Calculations on Hf incorporated on the Al sublattice next to the N self-interstitial (Hf_Al–Nᵢ) in wurtzite aluminum nitride (charge +1, spin 1/2, about C1 symmetry, nucleus: Al with 4 N at 1.80 to 1.86 Å, 1.8 Å from the atom with the most spin) with r2SCAN on HSE06 geometries yield a quadrupole coupling constant C_Q(²⁷Al) of 5.52 MHz and a site spin magnetisation (Voronoi-cell integration) of 0.006 electrons.

With RPBE, we obtain for diffusion of the Si self-interstitial along the coincidence interface of Si-terminated CoSi2(111) with N-terminated WC-type TaN(0001) (coincidence-site match of 7:12 surface cells, θ = 10.9°, TaN strain -2.2%, -2.2%) (remark: the same calculation in r2SCAN missed its lab check; an idealized interface; the defect's lowest form includes an antisite, and might come apart; a lower structure may exist; the clean interface may be only metastable) a point-defect segregation energy from bulk CoSi₂ (negative if exothermic) of -1.91 eV.

With HSE06 on r2SCAN geometries, we obtain for an In atom (bonded to 5 O and 1 H; to 6 O without the defect; 1.99 Å from the defect) at an O vacancy holding two H (charge 0; as two H on metals; the missing O was bonded to 4 In; nearest metals In at 1.9 Å, In at 2.1 Å, In at 2.4 Å, In at 2.6 Å and In at 3.4 Å) in In-Zn-O in the amorphous phase (In:Zn at. ratio 2:1) (remark: such values missed their lab check, which had only other elements; a learned potential made the glass; the sign means little, as η is near 1) a ¹¹⁵In NQCC (C_Q) of -175 MHz.

Calculations on the protonolysis reaction SiF₄(g) + CH₃SH(g) → SiF₃SCH₃(g) + HF(g) with ωB97X-D3(BJ) yield an entropy of activation at 298 K with respect to the free reactants (singlet channel, 1 bar standard state) of -149.4 J/(mol K) and a ΔZPE‡ (singlet, relative to separated reactants) of -2.3 kJ mol⁻¹.

Calculations on the band of the skeletal bend at N bonded to two C and Sn (mixed with the Sn-N stretch of N bonded to two C and Sn; skeletal bend at Sn bonded to three N and O; one mode per cell) at the reacting site after the step O-SiMe3* + Sn(NMe2)4 → O-Sn(NMe2)3* + SiMe3(NMe2) (earlier: SiMe3(NMe2) binds at O-H and loses NMe2 as HNMe2) on α-cristobalite SiO₂(101) slab bearing 4.9 single silanols (≡Si-OH) per square nanometer of surface (cell area 1.6 nm²) with rev-vdW-DF2 (remark: such values missed their lab check in r2SCAN+rVV10; the product may have lower forms) yield a wave number (harmonic) of 309 cm-1.

Calculations on an interstitial Mg atom (Mgᵢ) in tetragonal rutile tin dioxide (q = +2, defect density 1×10²⁰ cm⁻³, without phonon-carrier scattering) with PBEsol (partly with r2SCAN force constants) + T-matrix and Boltzmann transport (remark: the same calculation in r2SCAN missed its lab check on dopants that give free carriers; the defect's scattering is probably a little low) yield a κ_L (⊥ c, 300 K) of 22.6 W/(m K) and a lattice contribution to the thermal conductivity in the c direction at 300 K of 34.7 W/(m K).

With r2SCAN+rVV10, we obtain for a C atom (bonded to H, C and 2 Co, and to Al of the surface) of intact adsorbed dicobalt hexacarbonyl tert-butylacetylene on bare, unpassivated (0001) surface of the α polymorph of Al₂O₃ (θ = 0.73 nm⁻²) (remark: a bond of the surface opens) a d(C–H) of 1.10 angstrom, a length of the C–C bond of 1.36 angstrom, a shortest C–Co bond length of 1.96 angstrom, a maximum C–Co bond length of 2.02 angstrom, a C–Al bond length to the surface of 2.16 angstrom and a vertical distance above the highest heavy atom of the adsorbate-free surface of 2.5 angstrom.

With r2SCAN on HSE06 geometries, we obtain for La incorporated on the Zr sublattice next to a vacant O site (LaZr–VO) in m-zirconia (charge +2, spin 1/2, on the O site with 3 Zr at a mean 2.09 Å, about C1 symmetry, nucleus: O with 2 Zr at 1.98 to 2.19 Å and 1 La at 2.40 Å, 2.43 Å from the atom with the most spin) an e²qQ/h for ¹⁷O of -3.57 MHz and a site spin magnetisation (Voronoi-cell integration) of 0.215 electrons.

With optB86b-vdW, we obtain for an InS monolayer with the GaSe structure on polar monolayer In₂S₃ with the α-In₂Se₃ structure (GaSe-type InS on the polar layer's sixfold side, polar-layer dipole pointing away from it, 1×1 on 1×1, polar layer strained to fit) (remark: not checked against measurements) an absolute VBM position (referenced to the vacuum above) of -6.430 eV and a conduction band edge E_c relative to the vacuum level on the upper side of -5.818 eV.

Calculations on Co(acac)2 adsorbed on Si-terminated CoSi2(111) precovered with 4.7 I per nm² (1.49 nm² cell, acac: acetylacetonate) with optB88-vdW//rev-vdW-DF2 (remark: the same calculation in rev-vdW-DF2 missed its lab check on clean surfaces; it binds differently on the clean surface) yield an E_ads − E_ads(clean surface), positive if weaker of 0.82 eV.

Calculations on the reaction PH2C(CH3)3(g) → PHC(CH3)3* + H* (dissociative adsorption; PHC(CH3)3 goes to the Ge rest atom and H to the Ge adatom) at an adatom and the nearest rest atom (bare Ge and bare Ge) on clean Ge(111)-2×2 with adatoms (1.66 nm² cell) with HSE06-D3(BJ)//r2SCAN+rVV10 (remark: not checked against measurements) yield an energy of adsorption before reaction, with negative values for bound states of -1.08 eV and an overall reaction energy, from the separated reactants to the product of -1.30 eV.

Calculations on an ordered monolayer of the sulfonic acid C6H6O3S (R-SO3H → RSO3* + H*, R = phenyl, H* on a surface anion) on clean MgO(100) surface (areal density 3.79 nm⁻², 2-molecule supercell) with rev-vdW-DF2 (remark: this kind of calculation missed its lab check; such tilts were far too large) yield an average chain tilt angle with respect to the surface normal of 10 deg.

Calculations on H₃O⁺-assisted B–O bond scission by aqueous H₃PO₄ in the B(OH)F–OSi(OH)₃ cluster model of borosilicate glass (1 M pre-complexed etchant, +3 explicit H2O, associative route) with r2SCAN-D4/SMD//B3LYP-D4 (remark: this method missed its lab check) yield a relative Gibbs energy of the pre-reactive complex (25 °C, separated reactants as zero) of 18.1 kJ mol⁻¹, a Gibbs free energy of the first transition state (B-O bond formation) relative to the separated reactants at 25 °C of 35.4 kJ mol⁻¹, a Gibbs free energy of the intermediate (adduct) relative to the separated reactants at 25 °C of 13.0 kJ mol⁻¹, a Gibbs free energy of TS2 (B–O bond cleavage with H transfer) relative to the separated reactants at 25 °C of 50.6 kJ mol⁻¹ and a ΔG of the product complex vs. separated reactants (25 °C) of 33.1 kJ mol⁻¹.

Calculations on tetragonal (P42/nmc) ZrO2 with Ga on 12.5% of the cation sites and compensating vacancies on 3.12% of the O sites (clamped to the polar phase's (001) plane at 0% biaxial strain, in its own lowest orientation, one quasi-random Zr28Ga4O62 cell) with HSE06 on r2SCAN+rVV10 geometries (remark: the same calculation in r2SCAN+rVV10 missed its lab check; the polar phase is strongly distorted; the tetragonal cell is distorted, and is tetragonal only on average) yield a relative energy with respect to the ferroelectric Pca2_1 film of -15.4 meV per formula unit.

Calculations on a freestanding (1̄11)-oriented monoclinic ZrO₂ (P21/c) thin film with a thickness of 6 cation layers (1 Si (on Zr) per 89 Å² 2×1 cell, clean faces, dopants in the first cation layer) with one-shot HSE06 on r2SCAN+rVV10 orbitals and geometries (remark: not checked against measurements; the k-mesh can miss a band edge) yield an ionization potential (IP) at the face nearest the dopants of 7.99 eV, an ionization potential on the side away from the dopants of 7.59 eV, an E_vac − E_CBM at the surface near the dopants of 2.90 eV, an electron affinity (E_vac − E_C), far face of 2.50 eV and a theoretical E_gap (counting any surface states) of 5.09 eV.

Calculations on Y on Hf's site next to a vacancy of O in monoclinic HfO2 (P21/c) (on the O site with 3 Hf neighbours at a mean 2.08 Å, net spin 1 μB at charge 0 and 0 μB at charge -1) with DD-r2SCAN (remark: such values missed their lab check) yield a luminescence band width at 0 K for capture of an electron by the defect with charge 0 of 0.47 eV.